First-principles data

## lanthanum aluminum platinum germanide (La4Al3PtGe4) in C2
BEEF-vdW results
calculated energy band gap: 0.00 eV

## YInGe2O7 in C2
SCAN results
calculated energy band gap: 3.59 eV